Simulation summary

InGaZnO4 (amorphous, low density, 5.53 g/cm³), In atom (neighbours O at 2.02, 2.05, 2.13, 2.14 and 2.62 Å; nearest metal Zn at 3.08 Å; 2.41 Å from the defect) at an O vacancy (charge +2; the missing O was bonded to 3 In and 1 Zn; nearest metals In at 2.2 Å, In at 2.4 Å, In at 2.8 Å, In at 3.3 Å and Zn at 3.5 Å) by LAK on r2SCAN geometries (remark: such values missed their lab check, which had only other elements; a learned potential made the glass; includes a lasting rearrangement of the glass) → nuclear quadrupole interaction constant C_Q(¹¹⁵In) -341 MHz, EFG asymmetry parameter η 0.30